Calculations on CdHfN2 (space group R-3m) with HSE (remark: doubtful) yield a heat of formation of -0.81 eV/atom.

Calculations on Ca8Cd3Ag (space group P422) with r²SCAN yield a heat of formation of -0.24 eV/atom.

With GGA-PBEsol, we obtain for In2GaBSbP3 (space group Pmm2) a heat of formation of -0.04 eV/atom.

Calculations on Mo8Pd (space group I4/mmm) with MACE-MPA-0 (machine-learned potential) yield a heat of formation of 0.10 eV/atom.

Calculations on RbLiMgS2 (space group I-4m2) with PET-OMAD-S (machine-learned potential) yield a heat of formation of -1.39 eV/atom.

Calculations on PtCu2Al (space group Pmm2) with HSE (remark: doubtful: it includes the strain energy of another functional's geometry) yield a heat of formation of -0.51 eV/atom.

With r²SCAN, we obtain for Ti2NbCu3 (space group P-6m2) a heat of formation of 0.19 eV/atom.

Calculations on Cd5S2Se3 (space group R3m) with GGA-PBEsol yield a heat of formation of -0.59 eV/atom.